Calculated properties

We ran HSE06 on the (B_Si + Mg_Si) complex in 4H-SiC (P6_3mc, hexagonal) (kk configuration on Si sites, total magnetic moment 2 μ_B for q = -1 and 1 μ_B for q = -2) (remark: the spin is unsure; such barriers missed their lab check, and real ones can be far lower) and found that its Marcus barrier for conduction-band electron capture by the -1 charge state is 2.26 eV and its ΔEb for h⁺ capture (Marcus), initial charge state -2 is 0.38 eV.

We ran DD-r²SCAN on Mo_Ti in rutile TiO2 (P4_2/mnm, tetragonal) (spin state with total moment 0 μB for defect charge +2 and 1 μB for defect charge +1) (remark: depends on the cell's size; such barriers missed their lab check, and real ones can be far lower) and found that its Marcus barrier for conduction-band electron capture by the +2 charge state is 0.01 eV.

When vanadium (V, which isn't a vacancy) on La's site in hexagonal La2O3 (P-3m1) (net spin 0 μB at charge +2 and 1 μB at charge +1) is calculated with r2SCAN (remark: such barriers missed their lab check, and real ones can be far lower), the Marcus barrier for conduction-band electron capture by the +2 charge state is 0.14 eV.

When the (Ge_Si + N_i) complex in diamond cubic Si (total magnetic moment 1 μB for q = 0 and 0 μB for q = -1, metastable configuration at q = 0) is calculated with DD-r²SCAN (remark: such barriers missed their lab check, and real ones can be far lower), the Marcus barrier for conduction-band electron capture by the 0 charge state is 0.84 eV.

When the (Sn_Si + V_Si) complex in low quartz (SiO2) (spin state with total moment 0 μB for defect charge -2 and 1 μB for defect charge -3) is calculated with DD-r²SCAN (remark: the same atoms are lower as another defect; a lower electronic state was found; it has rearranged away from the named sites; one charge is never the lowest (negative U); an unsure charge correction; other motions may carry the capture; one vibration describes it poorly; from an extrapolated curve; such barriers missed their lab check, and real ones can be far lower), the ΔEb for h⁺ capture (Marcus), initial charge state -3 is 0.46 eV.

When Ta_Hf in HfZrO4 (Pc, monoclinic) (spin state with total moment 1 μB for defect charge 0 and 2 μB for defect charge -1) is calculated with DD-r²SCAN (remark: such barriers missed their lab check, and real ones can be far lower), the Marcus barrier for conduction-band electron capture by the 0 charge state is 0.00 eV.

When Ag on Mg's site in MgO (Fm-3m) (net spin 2 μB at charge +1 and 1 μB at charge 0) is calculated with r2SCAN (remark: such barriers missed their lab check, and real ones can be far lower), the ΔEb for h⁺ capture (Marcus), initial charge state 0 is 0.00 eV.

We ran r2SCAN on substitutional vanadium on the gallium site in β-Ga2O3 (Ga site in a shell of 6 O, mean radius 2.00 Å, charge states +2 and +1 with net moments of 0 μB and 1 μB respectively, the +2 state being metastable) (remark: such barriers missed their lab check, and real ones can be far lower) and found that its Marcus barrier for conduction-band electron capture by the +2 charge state is 0.50 eV.